Computed values

IrSnS4 (P2/m), sheet, 1 layer
functional: optB88-vdW
work function: 6.5 eV

MgYRh(10-10) slab (P-62m), d_slab = 18.8 Å
functional: DFT-PBEsol
work function: 3.1 eV

CaLaCo4P4 (P4/mmm), (101) surface, 3.5 Å film
functional: r2SCAN+SOC
work function: 4.6 eV

ZrSnSSe3 (Pmn21), sheet, 2 layers
functional: DFT (LDA)
remark: doubtful
work function: 6.2 eV

Ag5Al2(0001) slab (R-3m), d_slab = 15.8 Å
functional: r2SCAN+D3(BJ)-ATM
remark: doubtful
work function: 4.5 eV

Ta2Nb5 (R-3m), (10-11) surface, 7.9 Å film
functional: DFT-PBEsol
work function: 3.9 eV

Nb8Mo(110) slab (I4/mmm), d_slab = 13.8 Å
functional: DFT-PBEsol
work function: 4.6 eV

TaPd5Zn4(110) slab (P4/mmm), d_slab = 8.0 Å
functional: r2SCAN+SOC
work function: 4.5 eV

Ag4Al (I4/m), (110) surface, 9.0 Å film
functional: DFT-r2SCAN
remark: doubtful
work function: 4.0 eV

CeRh2B2C(100) slab (I4/mmm), d_slab = 5.7 Å
functional: BEEF-vdW
work function: 4.2 eV

HfCoGe(001) slab (Pnma), d_slab = 10.7 Å
functional: DFT (LDA)
work function: 4.0 eV

PtAg3Zn4 (P4/mmm), (110) surface, 10.2 Å film
functional: DFT-r2SCAN
work function: 4.6 eV

KAu3Sn3(100) slab (Pmmn), d_slab = 7.0 Å
functional: vdW-DF-C09
work function: 3.5 eV

Cr2GaC (R-3m), (11-20) surface, 4.3 Å film
functional: HSE12
remark: doubtful
work function: 4.4 eV

YPt2In(100) slab (P21/m), d_slab = 10.5 Å
functional: MS-B86bl
work function: 3.4 eV

PtNi3Cu2Al4(11-20) slab (P3m1), d_slab = 4.0 Å
functional: r2SCAN+rVV10
work function: 4.7 eV

HfZrCTe(11-20) slab (P-3m1), d_slab = 8.7 Å
functional: rev-vdW-DF2
work function: 4.2 eV

Hf2AgCu (P4mm), (110) surface, 14.1 Å film
functional: r2SCAN+SOC
work function: 4.3 eV

UAl3 (Pm-3m), (111) surface, 12.2 Å film
functional: DFT-r2SCAN
remark: not the ground state; doubtful
work function: 3.5 eV

V6Mo(11-20) slab (R-3), d_slab = 5.6 Å
functional: r2SCAN+SOC
work function: 4.2 eV

L21 MgNi2Sb(110) slab, d_slab = 8.6 Å
functional: DFT-PBEsol
work function: 4.1 eV

Hf3P(010) slab (Cmcm), d_slab = 10.2 Å
functional: DFT-PBEsol
work function: 4.1 eV

L12 AuCu3 (Pm-3m), (311) surface, 6.7 Å film
functional: vdW-DF3-opt2
work function: 4.9 eV

La2AgSn2(100) slab (P4/mbm), d_slab = 15.2 Å
functional: DFT-HSE06
work function: 2.8 eV